DFT results

We ran PW6B95-D3(BJ)//ωB97X-D3(BJ) on gaseous Mo(SiBrCl2)Br3 (remark: the singlet is spin-contaminated, so the true gap may be twice this) and found that its singlet–triplet gap (ES − ET) is 31.7 kJ/mol.
When gaseous Pt(CH3O)3F3 is calculated with ωB97M-V//ωB97X-D3(BJ) (remark: the singlet is spin-contaminated, so the true gap may be twice this; strong spin-orbit coupling is left out), the singlet–triplet gap (ES − ET) is 6.8 kJ/mol.
When gaseous MoCpCl3 is calculated with r2SCAN-D4//ωB97X-D3(BJ) (remark: the singlet is spin-contaminated, so the true gap may be twice this), the singlet–triplet gap (ES − ET) is 34.2 kJ/mol.